DFT results

Si (space group Fd-3m), in shear on (111) along [-1-12], other stresses relaxed by r²SCAN (remark: past the first instability in r2SCAN) → separation of the neighboring silicon atoms pulled apart most when sheared to 24.5% strain 2.434 Å, separation of the neighboring silicon atoms pulled apart most when sheared to 26.2% strain 2.448 Å, separation of the neighboring silicon atoms pulled apart most when sheared to 28% strain 2.464 Å